Relaxed structures from a DFT study of the etch step (*O)SiF3 + *Si-F → *O-*Si + SiF4(g), where the two that stay were already bonded before the step (SiF4 leaving, with a neighbour's F; once the site has reacted with 1 HF) on amorphous SiO2 with 4.1 F per nm²

They can include metastable forms, forms that only their symmetry keeps from distorting, and reference structures, such as a clean host or a free molecule. Many lattices were held, and may come from another functional. Learned potentials proposed many of the starting structures, and made any amorphous part.

A slab (7 F, 7 H, 54 O and 29 Si atoms), relaxed in r2SCAN+rVV10 with the first 34 atoms held:
97
Lattice="12.0481 0 0 -0.1842 12.0409 0 0 0 25" pbc="T T F"
H 6.495 8.504 6
H 1.397 2.37 6.221
H 5.891 4.253 6.189
H 11.44 11.547 6.235
O 0.269 11.591 6.618
O 0.771 2.226 6.933
O 8.161 3.645 7.092
H 10.633 4.226 7.212
Si 6.606 3.958 7.436
Si 6.571 8.685 7.449
Si 0.771 0.764 7.654
O 7.192 10.182 7.744
H 2.94 4.14 7.884
Si 9.444 3.98 8.027
O 5.941 2.668 8.148
O 7.549 7.546 8.092
O 5.076 8.57 8.086
O 2.237 0.405 8.21
O 6.488 5.182 8.481
O 9.145 0.083 8.704
O 11.695 0.874 8.784
O 9.067 5.368 8.81
O 3.884 10.753 8.875
O 9.703 2.679 8.951
Si 7.654 6.183 8.968
Si 7.948 10.878 9.001
Si 3.326 0.06 9.347
Si 10.2 1.178 9.301
Si 4.285 9.267 9.312
O 8.806 9.659 9.647
O 2.968 8.441 9.835
O 6.863 11.426 10.101
O 5.329 9.28 10.562
O 2.308 11.819 10.685
Si 3.007 4.297 9.331
O 2.994 5.892 9.471
O 4.47 1.164 9.659
Si 5.356 2.517 9.66
O 4.38 3.749 9.989
O 1.8 3.586 10.152
O 7.294 6.482 10.498
Si 2.84 7.026 10.581
O 6.535 2.617 10.784
O 10.341 1.117 10.905
Si 9.178 9.47 11.226
O 1.389 6.801 11.285
O 10.653 10.022 11.518
O 11.725 3.299 11.558
O 4.123 7.031 11.586
Si 1.299 3.32 11.673
O 9.009 7.954 11.732
Si 7.107 11.495 11.708
O 9.033 3.211 11.788
Si 10.454 2.379 11.92
Si 4.992 8.378 11.921
O 7.979 0.869 12.046
Si 7.598 2.434 11.987
Si 7.679 7.044 11.961
Si 2.002 0.285 12.138
O 8.136 10.338 12.101
O 1.945 1.921 12.217
O 0.32 11.802 12.367
O 6.418 7.91 12.533
O 1.697 4.587 12.637
H 8.587 5.133 12.646
O 5.853 11.386 12.733
Si 1.167 6.13 12.752
Si 11.398 10.609 12.826
O 4.026 9.256 12.875
O 8.007 5.835 12.973
O 2.763 11.615 13.25
O 10.71 1.848 13.411
O 11.707 6.128 13.4
O 0.198 9.355 13.394
O 7.081 2.8 13.477
O 1.935 7.202 13.716
O 10.343 11.276 13.884
Si 3.38 10.281 13.952
Si 1.153 8.488 14.378
Si 5.908 11.39 14.377
Si 10.253 0.728 14.474
Si 7.355 1.931 14.831
F 9.18 4.107 14.837
F 7.148 10.542 14.842
O 8.731 1.082 14.873
O 2.29 9.511 14.876
O 4.561 10.741 14.942
O 6.178 0.841 14.955
Si 11.45 6.426 14.998
O 9.88 6.512 15.332
O 0.144 7.798 15.452
F 7.381 5.815 15.692
F 11.133 0.879 15.766
F 0.013 5.213 15.802
Si 8.863 5.345 15.773
F 7.236 2.885 16.072
F 9.154 4.902 17.244

A slab (7 F, 7 H, 54 O and 29 Si atoms), relaxed in r2SCAN+rVV10 with the first 34 atoms held:
97
Lattice="12.0481 0 0 -0.1842 12.0409 0 0 0 25" pbc="T T F"
H 6.495 8.504 6
H 1.397 2.37 6.221
H 5.891 4.253 6.189
H 11.44 11.547 6.235
O 0.269 11.591 6.618
O 0.771 2.226 6.933
O 8.161 3.645 7.092
H 10.633 4.226 7.212
Si 6.606 3.958 7.436
Si 6.571 8.685 7.449
Si 0.771 0.764 7.654
O 7.192 10.182 7.744
H 2.94 4.14 7.884
Si 9.444 3.98 8.027
O 5.941 2.668 8.148
O 7.549 7.546 8.092
O 5.076 8.57 8.086
O 2.237 0.405 8.21
O 6.488 5.182 8.481
O 9.145 0.083 8.704
O 11.695 0.874 8.784
O 9.067 5.368 8.81
O 3.884 10.753 8.875
O 9.703 2.679 8.951
Si 7.654 6.183 8.968
Si 7.948 10.878 9.001
Si 3.326 0.06 9.347
Si 10.2 1.178 9.301
Si 4.285 9.267 9.312
O 8.806 9.659 9.647
O 2.968 8.441 9.835
O 6.863 11.426 10.101
O 5.329 9.28 10.562
O 2.308 11.819 10.685
Si 3.014 4.296 9.329
O 3.01 5.891 9.466
O 4.471 1.165 9.664
Si 5.364 2.518 9.665
O 4.38 3.746 9.991
O 1.804 3.596 10.158
O 7.308 6.485 10.508
Si 2.866 7.024 10.575
O 6.532 2.634 10.799
O 10.351 1.08 10.9
Si 9.17 9.465 11.224
O 1.419 6.801 11.287
O 10.658 10.021 11.472
O 11.744 3.255 11.578
O 4.137 7.032 11.588
O 9.061 3.181 11.743
Si 1.313 3.304 11.675
Si 7.106 11.501 11.709
O 9.017 7.961 11.76
Si 10.454 2.35 11.904
Si 4.999 8.387 11.922
O 7.957 0.88 12.048
Si 7.622 2.462 11.985
Si 7.685 7.03 11.989
Si 2.005 0.288 12.132
O 8.157 10.363 12.104
O 1.983 1.921 12.226
O 0.307 11.838 12.333
O 6.428 7.957 12.517
O 1.692 4.572 12.651
Si 1.174 6.113 12.733
O 5.852 11.367 12.737
Si 11.429 10.6 12.756
O 4.005 9.246 12.879
O 7.978 5.826 12.983
O 0.291 9.351 13.246
O 11.672 6.113 13.275
O 2.725 11.594 13.261
O 10.688 1.795 13.398
O 7.157 2.809 13.501
H 8.517 6.014 13.802
O 1.907 7.146 13.76
O 10.398 11.203 13.88
Si 3.357 10.264 13.956
Si 1.132 8.476 14.32
Si 10.245 0.65 14.433
Si 5.888 11.387 14.38
Si 11.023 6.722 14.637
O 8.725 0.964 14.844
Si 7.393 1.896 14.823
O 6.175 0.846 14.947
O 2.263 9.477 14.88
F 7.102 10.52 14.877
O 4.528 10.753 14.944
O 9.562 6.505 14.981
F 0.667 3.026 15.09
O -0.044 7.847 15.279
F 11.127 0.852 15.739
F 10.205 3.462 15.658
F 11.94 5.269 15.883
F 7.395 2.839 16.072
Si 11.688 3.685 16.051
F 11.968 3.34 17.534

A slab (3 F, 7 H, 54 O and 28 Si atoms), relaxed in r2SCAN+rVV10 with the first 34 atoms held:
92
Lattice="12.0481 0 0 -0.1842 12.0409 0 0 0 25" pbc="T T F"
H 6.495 8.504 6
H 1.397 2.37 6.221
H 5.891 4.253 6.189
H 11.44 11.547 6.235
O 0.269 11.591 6.618
O 0.771 2.226 6.933
O 8.161 3.645 7.092
H 10.633 4.226 7.212
Si 6.606 3.958 7.436
Si 6.571 8.685 7.449
Si 0.771 0.764 7.654
O 7.192 10.182 7.744
H 2.94 4.14 7.884
Si 9.444 3.98 8.027
O 5.941 2.668 8.148
O 7.549 7.546 8.092
O 5.076 8.57 8.086
O 2.237 0.405 8.21
O 6.488 5.182 8.481
O 9.145 0.083 8.704
O 11.695 0.874 8.784
O 9.067 5.368 8.81
O 3.884 10.753 8.875
O 9.703 2.679 8.951
Si 7.654 6.183 8.968
Si 7.948 10.878 9.001
Si 3.326 0.06 9.347
Si 10.2 1.178 9.301
Si 4.285 9.267 9.312
O 8.806 9.659 9.647
O 2.968 8.441 9.835
O 6.863 11.426 10.101
O 5.329 9.28 10.562
O 2.308 11.819 10.685
Si 3.024 4.297 9.327
O 3.027 5.893 9.455
O 4.471 1.164 9.663
Si 5.366 2.515 9.665
O 4.386 3.746 9.993
O 1.813 3.604 10.159
O 7.3 6.496 10.503
Si 2.872 7.021 10.567
O 6.536 2.626 10.795
O 10.346 1.08 10.902
Si 9.161 9.462 11.226
O 1.421 6.788 11.267
O 11.736 3.257 11.538
O 10.647 10.012 11.484
O 4.136 7.032 11.589
O 9.058 3.18 11.744
Si 1.3 3.301 11.665
Si 7.101 11.502 11.711
O 9.01 7.955 11.773
Si 10.454 2.354 11.905
Si 4.994 8.39 11.923
Si 7.62 2.459 11.987
Si 7.669 7.029 11.985
Si 1.997 0.284 12.131
O 7.957 0.877 12.056
O 8.141 10.353 12.104
O 1.967 1.918 12.221
O 0.304 11.823 12.326
O 6.421 7.958 12.522
O 1.662 4.566 12.656
Si 1.163 6.111 12.713
O 5.842 11.375 12.734
Si 11.404 10.612 12.769
O 4 9.247 12.88
O 7.945 5.803 12.958
O 11.642 6.142 13.215
O 0.239 9.349 13.291
O 2.714 11.59 13.262
O 10.713 1.831 13.405
O 7.144 2.815 13.495
O 1.891 7.146 13.74
H 8.461 5.963 13.789
O 10.373 11.24 13.869
Si 3.353 10.265 13.958
Si 1.125 8.468 14.323
Si 5.886 11.398 14.378
Si 10.268 0.694 14.454
Si 10.957 6.795 14.525
Si 7.393 1.917 14.826
O 8.747 1.024 14.857
O 2.258 9.466 14.877
F 7.103 10.529 14.864
O 4.525 10.76 14.941
O 6.187 0.852 14.95
O 9.543 6.482 14.968
O -0.053 7.792 15.27
F 11.159 0.846 15.742
F 7.376 2.877 16.062
